At the r²SCAN level, Al3AgMg2 (P63/mmc) shows a width of the hyperbolic frequency range of 0.00 eV and a mean imaginary dielectric constant ε₂ due to interband transitions at wavelengths of 800 to 2500 nm of 77. At the r²SCAN level, KAg2 (P63/mmc) shows a width of the hyperbolic frequency range of 0.00 eV and a mean imaginary dielectric constant ε₂ due to interband transitions at wavelengths of 800 to 2500 nm of 16. At the r²SCAN level, SnPd8As2 (C2/m) shows a width of the hyperbolic frequency range of 0.00 eV and a mean imaginary dielectric constant ε₂ due to interband transitions at wavelengths of 800 to 2500 nm of 35. At the r²SCAN+U level, Cu3NaF6 (Cmmm) shows a width of the hyperbolic frequency range of 0.22 eV and a mean imaginary dielectric constant ε₂ due to interband transitions at wavelengths of 800 to 2500 nm of 0.24. According to r²SCAN, Zn3Cu2Zr (P63/mmc) has a width of the hyperbolic frequency range of 0.00 eV and a mean imaginary dielectric constant ε₂ due to interband transitions at wavelengths of 800 to 2500 nm of 43. According to r²SCAN, Pt2Zr3Hf (P4mm) has a width of the hyperbolic frequency range of 0.00 eV and a mean imaginary dielectric constant ε₂ due to interband transitions at wavelengths of 800 to 2500 nm of 34. According to r²SCAN, Ga2PdRh (P4/mmm) has a width of the hyperbolic frequency range of 0.00 eV and a mean imaginary dielectric constant ε₂ due to interband transitions at wavelengths of 800 to 2500 nm of 18. According to r²SCAN, Zn4CuNi3 (I4/mmm) has a width of the hyperbolic frequency range of 0.00 eV and a mean imaginary dielectric constant ε₂ due to interband transitions at wavelengths of 800 to 2500 nm of 23.